{"compound": "ZnRh₅Sc₂Si₂", "space_group": "P4/mbm", "method": "r²SCAN", "Im ε_inter at ħω = 0.5 eV": 60, "Im ε_inter at ħω = 0.75 eV": 50, "Im ε_inter at ħω = 1 eV": 39, "Im ε_inter at ħω = 1.25 eV": 36, "Im ε_inter at ħω = 1.5 eV": 29, "Im ε_inter at ħω = 2 eV": 18}
{"compound": "SmPtSi", "space_group": "I41md", "method": "r²SCAN", "Im ε_inter at ħω = 0.5 eV": 54, "Im ε_inter at ħω = 0.75 eV": 46, "Im ε_inter at ħω = 1 eV": 34, "Im ε_inter at ħω = 1.25 eV": 22, "Im ε_inter at ħω = 1.5 eV": 20, "Im ε_inter at ħω = 2 eV": 12}
{"compound": "Sn₂In₃RhSc₃", "space_group": "P6̄2m", "method": "r²SCAN", "Im ε_inter at ħω = 0.5 eV": 11, "Im ε_inter at ħω = 0.75 eV": 13, "Im ε_inter at ħω = 1 eV": 21, "Im ε_inter at ħω = 1.25 eV": 19, "Im ε_inter at ħω = 1.5 eV": 24, "Im ε_inter at ħω = 2 eV": 17}
{"compound": "Ga₃In₃CuGe₂", "space_group": "P6̄2m", "method": "r²SCAN", "Im ε_inter at ħω = 3 eV": 10, "Im ε_inter at ħω = 5 eV": 2.8}
{"compound": "Pd₂FrCl₈", "space_group": "P2/m", "method": "r2SCAN+rVV10", "Im ε_inter at ħω = 0.5 eV": 1.7, "Im ε_inter at ħω = 0.75 eV": 1.6, "Im ε_inter at ħω = 1 eV": 1.4, "Im ε_inter at ħω = 1.25 eV": 1.8, "Im ε_inter at ħω = 1.5 eV": 2.0, "Im ε_inter at ħω = 2 eV": 4.3}
{"compound": "Zr₃Sc", "space_group": "Pmm2", "method": "r²SCAN", "Im ε_inter at ħω = 3 eV": 15, "Im ε_inter at ħω = 5 eV": 7.3}
{"compound": "Ca2Pt4Ga3Sb", "space_group": "P-4m2", "method": "r²SCAN", "Im ε_inter at ħω = 3 eV": 6.9, "Im ε_inter at ħω = 5 eV": 6.8}
{"compound": "NbWIr6", "space_group": "P4/mmm", "method": "r²SCAN", "Im ε_inter at ħω = 3 eV": 35, "Im ε_inter at ħω = 5 eV": 14}